DFT results

[PBEsol] HgZn3SeTe3 (Pmm2, no. 25): wavenumber of the lowest-lying optical phonon at the Brillouin zone centre (negative if imaginary) = 26.83 cm^-1